Calculated properties

crystal & symmetry & system & functional & remark & result \\
\hline
AlInO3 & R3c & (11-20) surface, 5.2 Å film & HSE06@PBE & - & calculated smallest valence-to-conduction band gap at the same k-point 3.111 eV \\
ZrSnS2TeSe & - & two-dimensional (2D) nanosheet & r2SCAN & doubtful: it includes the strain energy of another functional's geometry & E_f -0.91 eV atom⁻¹ \\
C38-type manganese aluminum germanide & - & (1 0 0) surface, film thickness 3.8 Å & optB86b-vdW & - & vacuum work function 4.62 eV \\
tetragonal EuCo2Si2 & I4/mmm, No. 139 & (1 0 1) surface, film thickness 3.6 Å & PBE & - & specific surface energy 1.80 J/m² \\
rhombohedral InGaAsBi & R3m, No. 160 & (11-20) surface, film thickness 13.2 Å & PBE & doubtful: it includes the strain energy of another functional's geometry & specific surface energy 0.38 J/m² \\
vacancy-ordered double perovskite cesium hexaiodostannate & - & - & PBEsol & - & E_f -1.15 eV atom⁻¹ \\
orthorhombic ordered Sn0.5Ge0.5Se & Pmc2_1, No. 26 & two-dimensional (2D) nanosheet, 2L & LDA & - & calculated smallest valence-to-conduction band gap at the same k-point 0.864 eV \\
trigonal VSe2 (vanadium diselenide) & P-3m1, No. 164 & - & PBE+D3(BJ) & not the ground state & magnetic moment per atom 0.12 μ_B/atom \\
rhombohedral BiSbSeTe2 & R3m, No. 160 & - & r²SCAN+D4 & - & hole conductivity effective mass (directional harmonic mean) 0.076 mₑ \\
monoclinic ordered Hf0.5Ti0.5O2 & P2_1, No. 4 & (0 0 1) surface, film thickness 10.2 Å & PBEsol & - & specific surface energy 2.81 J/m² \\
rhombohedral ordered In0.5Ga1.5O3 & R3, No. 146 & point defect V_{Ga}^× (site 1 of 3), relative to the pure elements, supercell of 40 atoms & SevenNet-l3i5 (machine-learned potential) & - & energy of formation 8.69 eV \\
orthorhombic nickel germanide & - & (0 1 0) surface, film thickness 8.7 Å & PBE & - & specific surface energy 1.43 J/m² \\
tetragonal ordered Ta0.6Nb0.4C & I4/mmm, No. 139 & point defect B_{C} (next to 4 Nb and 2 Ta), B doping level: 10% & WC & - & DOS near EF (about ±0.4 eV) 0.324 states/eV per atom \\
tetragonal FeCo2Ni & P4/mmm, No. 123 & - & EAM (force field) & - & elastic constant C44 104.9 GPa; polycrystalline Poisson's ratio ν (Hill average) 0.342 \\
orthorhombic ordered In0.5Ga0.5N & Pmn2_1, No. 31 & (1 0 0) surface, film thickness 5.1 Å & PBE & - & EA 4.74 eV \\
VSnSeS3 & - & two-dimensional (2D) nanosheet & PBEsol & - & spin polarisation near the Fermi level 37.79 %; largest local spin magnetic moment μ_spin 0.694 μ_B \\
rhombohedral K3Au3Sb2 & R-3m, No. 166 & - & HSE06@PBE & - & calculated energy gap 1.50 eV \\
C1b NiMnSb & - & point defect Cu_{Ni}, Cu doping level: 25% & AM05 & doubtful: the average over energy may be far from the value at the Fermi level itself, and can even change the other way & spin polarisation near the Fermi level 31.19 % \\
rock-salt silicon carbide & - & - & PBE+D3 & doubtful & DOS near EF (about ±0.4 eV) 0.127 states/eV per atom \\
monoclinic WMo2S3Se3 & Cm, No. 8 & two-dimensional (2D) nanosheet, 2L & optB86b-vdW & doubtful & ionization potential 5.05 eV \\
Nb2HfO6 & P42/mnm & neutral Hf vacancy, 36-atom cell & PBEsol & doubtful & total spin moment ms of the cell 0.108 μ_B; largest local spin magnetic moment μ_spin 0.028 μ_B \\
monoclinic TiGe2O6 & C2/c, No. 15 & - & vdW-DF-C09 & - & V/N 12.9 Å^3/atom \\
monoclinic GeSi2O6 & C2, No. 5 & point defect B_{Si}, B doping level: 25% & PBE+D3(BJ) & - & total spin moment ms of the cell 1 μ_B; largest local spin magnetic moment μ_spin 0.160 μ_B \\
monoclinic ordered W0.8Mo0.2S2 & Cm, No. 8 & point defect Mo_{S}^× (site 2 of 10), relative to the pure elements, supercell of 30 atoms & LDA & doubtful: it includes the strain energy of another functional's geometry & energy of formation 5.99 eV \\